LC-ωPBE-D3(BJ)/SMD//B3LYP-D4 run on Ge-O bond-breaking step in wet etching of SiGe (modeled by the GeH2(SiH3)-OH cluster) by liquid water, pure water, 3 explicit water molecules added, via the associative pathway (remark: this method missed its lab check) finished: Gibbs free energy of the reactant complex relative to the separated reactants at 25 °C = 15.1 kJ/mol, G_rel of the intermediate (adduct, 25 °C, separated reactants as reference) = 104.0 kJ/mol, relative Gibbs energy of the post-reaction complex (25 °C, separated reactants as zero) = 14.0 kJ/mol
r²SCAN-D4/SMD//B3LYP-D4 run on the aqueous cleavage of the Si-As bond of SiH2(OH)-AsH2 (a cluster model of arsenic-doped silicon) by HF2⁻ with NH4⁺, 3 further explicit waters, etchant at 1 mol/L, its parts already together, associative path (remark: this method missed its lab check) finished: Gibbs free energy of the reactant complex relative to the separated reactants at 25 °C = 15.3 kJ/mol, G_rel of the Si–F bond-forming, H-transfer transition state TS1 (25 °C, zero at separated reactants) = 44.6 kJ/mol, G_rel of the intermediate (adduct, 25 °C, separated reactants as reference) = 34.1 kJ/mol, relative Gibbs energy of the post-reaction complex (25 °C, separated reactants as zero) = -68.2 kJ/mol
r²SCAN-D4/SMD//B3LYP-D4 run on Si–Si bond cleavage by HF in water at the (100)-like SiH2-Si edge site of the H-terminated Si10 cage cluster, 1 M etchant, 3 more waters treated explicitly, associative channel (remark: this method missed its lab check) finished: Gibbs free energy of the reactant complex relative to the separated reactants at 25 °C = 27.2 kJ/mol, ΔG(INT1, adduct) at 25 °C relative to separated reactants = 73.5 kJ/mol, free energy of intermediate 2, with the bond cleaved and a new group on the centre, relative to the isolated reactants at 25 °C = 96.5 kJ/mol, relative Gibbs energy of the post-reaction complex (25 °C, separated reactants as zero) = -11.7 kJ/mol
DLPNO-CCSD(T)/CBS//B3LYP-D4 plus ωB97M-V/SMD solvation run on Si-Si oxidation step for Si in HCl/H2O2/H2O solution (cluster model: SiH(OH)2-SiH3), stepwise oxidation mechanism, with 3 additional explicit waters, etchant as a preformed complex at 1 M (remark: this method missed its lab check) finished: Gibbs free energy of the reactant complex relative to the separated reactants at 25 °C = 11.5 kJ/mol, Gibbs free energy of the first transition state (Si-O bond formation and 2 H transfers) relative to the separated reactants at 25 °C = 61.2 kJ/mol, G_rel of the intermediate (adduct, 25 °C, separated reactants as reference) = 40.3 kJ/mol, G_rel of TS2 (Si–O formation + Si–Si scission + O–O scission + H transfer, 25 °C, zero at isolated reactants) = 81.5 kJ/mol, relative Gibbs energy of the post-reaction complex (25 °C, separated reactants as zero) = -554.1 kJ/mol
PBE0-D3(BJ)/SMD//B3LYP-D4 run on H2PO4⁻-mediated Ti–O bond scission in the TiO2 model cluster Ti(OH)3-OTi(OH)3 in water, with 3 extra explicit water molecules and 1 M etchant, route where the new group first attaches to the metal (remark: this method missed its lab check; includes the metal's uptake of water; the metal may hold too few waters; forms with a further bridge, which can be much lower, were left out) finished: Gibbs free energy of the reactant complex relative to the separated reactants at 25 °C = -0.6 kJ/mol, Gibbs energy with respect to the infinitely separated reactants of the intermediate with the bond intact and a new group other than water coordinated to the metal at 25 °C = -31.9 kJ/mol, G_rel(TS2) at 25 °C (Ti–O bond rupture, isolated reactants = 0) = 19.6 kJ/mol, relative Gibbs energy of the post-reaction complex (25 °C, separated reactants as zero) = 2.6 kJ/mol
ωB97M-V/SMD//B3LYP-D4 run on Ge(GeH3)(OH)2-GeH3 + HF reaction in water (Ge-Ge cleavage, Ge cluster model), 2 additional explicit water molecules, 1 M etchant, direct pathway without adduct formation (remark: this method missed its lab check) finished: Gibbs free energy of the reactant complex relative to the separated reactants at 25 °C = 17.6 kJ/mol, ΔG_TS1 relative to infinitely separated reactants (Ge-F made, Ge-Ge broken, 2 H transferred), 25 °C = 137.7 kJ/mol, Gibbs free energy change from the separated reactants to the bond-cleaved intermediate bearing a new group on the central atom at 25 °C = 126.7 kJ/mol, relative Gibbs energy of the post-reaction complex (25 °C, separated reactants as zero) = -5.1 kJ/mol
ωB97M-V/SMD//B3LYP-D4 run on aqueous-phase scission of the silicon–oxygen bond in Si(OH)2F-OSiH3 (a molecular model for SiO2) by the F⁻ ion, 1 M etchant, 4 more waters treated explicitly, associative channel (remark: this method missed its lab check) finished: Gibbs free energy of the reactant complex relative to the separated reactants at 25 °C = 0.4 kJ/mol, ΔG‡(TS1) vs. separated reactants (Si–F formation, 25 °C) = 14.7 kJ/mol, G_rel of the intermediate (adduct, 25 °C, separated reactants as reference) = -3.7 kJ/mol, G_rel(TS2) at 25 °C (Si–O bond rupture, isolated reactants = 0) = 58.3 kJ/mol, relative Gibbs energy of the post-reaction complex (25 °C, separated reactants as zero) = 22.7 kJ/mol
ωB97M-V/SMD//B3LYP-D4 run on aqueous cleavage of the Si-O bond of Si(C(CH3)3)(CH3)2-OSiH3 (a cluster model of a silylated oxide or low-k film) by F⁻, 1 M etchant, 3 more waters treated explicitly, associative channel (remark: this method missed its lab check) finished: Gibbs free energy of the reactant complex relative to the separated reactants at 25 °C = 34.3 kJ/mol, ΔG‡(TS1) vs. separated reactants (Si–F formation, 25 °C) = 97.8 kJ/mol, G_rel of the intermediate (adduct, 25 °C, separated reactants as reference) = 94.8 kJ/mol, G_rel(TS2) at 25 °C (Si–O bond rupture, isolated reactants = 0) = 106.1 kJ/mol, relative Gibbs energy of the post-reaction complex (25 °C, separated reactants as zero) = 53.6 kJ/mol